Simulation summary

At the r2SCAN level, MnNiAs (P-62m) shows a formation energy of -0.40 eV per atom.
According to r2SCANh, α-plumbous fluoride (Pnma) has a calculated least direct gap of 5.76 eV, a density of 8.52 g/cm³ and an energy above competing phases of -196 meV/atom. Measurements on it find a density of 8240 kg/m³, or 8.24 g/cm³ (orthorhombic, 298 K). Measurements on PbF2 (CaF2 type, Fm-3m) find a band gap of 5.0 eV (approximate).
At the r2SCAN+U+V level, CoIBr (I212121) (element: Co) shows a mean U by linear response in r2SCAN of 4.31 eV and a mean V to the ligands by linear response in r2SCAN of -0.32 eV.
At the an optimally tuned hybrid (PBE-based) level, PbPtF6 (R-3m) shows a tuned share of exact exchange at short range of 38.0 % and a spread of the Wannier function that it's tuned on of 3.03 Å².
According to r2SCAN, rubidium hexafluorotitanate(IV) (Rb2TiF6) (P-3m1) has a bulk modulus of 30 GPa.
At the r2SCAN level, Li2Ba2BeSi5O14 (Cc) shows a net magnetic moment of 0.00 μB per atom.
According to r2SCAN, Th2PtSi3 (P6/mmm) has a density of 9.82 g/cm³, an energy above competing phases of 33 meV/atom, a cohesive energy of 6.28 eV/atom and a states at Fermi level of 0.48 per eV per atom.
According to r2SCAN, NaGdRhH6 (F-43m) has a volume of 9.8 Å³ per atom.